First-principles data

At the DFT-HSE06 level, a Pd-on-Si substitution in β-trisilicon tetranitride (P63/m) (charge 0, spin 1, about C1 symmetry, nucleus: Si with 4 N at 1.69 to 1.74 Å, 3.1 Å from the atom with the most spin) (remark: the ground state is unsure; the isotropic part lacks core polarization) shows a principal ²⁹Si hyperfine value (smallest in size) of -2.11 MHz, a principal ²⁹Si hyperfine value (middle in size) of -2.59 MHz and a principal ²⁹Si hyperfine value (largest in size) of -4.70 MHz.
At the DFT-HSE06 level, a vanadium-on-Si substitution in 4H-carborundum (4H polytype, charge -1, spin 1, on the quasi-cubic site of Si, about C3v symmetry, nucleus: Si with 4 C at 1.88 to 1.90 Å, 4.39 Å from the atom with the most spin, mean of 3 alike) (remark: the isotropic part lacks core polarization) shows a principal ²⁹Si hyperfine value (smallest in size) of -0.55 MHz, a principal ²⁹Si hyperfine value (middle in size) of -0.56 MHz and a principal ²⁹Si hyperfine value (largest in size) of -1.08 MHz.
At the DFT-HSE06 level, a defect pair of Zn at a substitutional site and a Na interstitial in elemental silicon (Si) (charge 0, spin 1/2, about Cs symmetry, nucleus: Si with 3 Si at 2.33 to 2.41 Å, 1 Zn at 2.71 Å and 1 Na at 2.77 Å, with the most spin) (remark: probably depends on the cell's size; the isotropic part lacks core polarization) shows a principal ²⁹Si hyperfine value (smallest in size) of -66.2 MHz, a principal ²⁹Si hyperfine value (middle in size) of -66.3 MHz and a principal ²⁹Si hyperfine value (largest in size) of -186 MHz.
According to DFT-HSE06, Mg on Si's site next to interstitial Cu in alpha-quartz SiO2 (P3221) (charge +2, spin 3/2, about C1 symmetry, nucleus: Si with 4 O at 1.59 to 1.68 Å, 1.68 Å from the atom with the most spin) (remark: the isotropic part lacks core polarization) has a principal ²⁹Si hyperfine value (smallest in size) of 10.6 MHz, a principal ²⁹Si hyperfine value (middle in size) of 11.2 MHz and a principal ²⁹Si hyperfine value (largest in size) of 11.7 MHz.